Compound  Space group  System  Functional  Remark  Result
ordered Zr0.5Ti1.5Pd  Amm2, orthorhombic  -  LDA  doubtful: it includes the strain energy of another functional's geometry  energy of mixing from Zr2Pd and Ti2Pd in the I4/mmm structure 28.77 meV/atom
Ni2CuGa  P4/mmm  +6.75% shear strain between [110] and [001]  r²SCAN+SOC  doubtful  mean Fermi velocity 3.947 10⁵ m/s
PbBi2S4 (lead bismuth sulfide)  R-3m, rhombohedral  -  LDA  -  calculated band gap 0.4 eV
Sc3SnTe2 (scandium tin telluride)  Immm, orthorhombic  -  PBEsol  without LO-TO splitting  highest zone-center phonon 222 cm⁻¹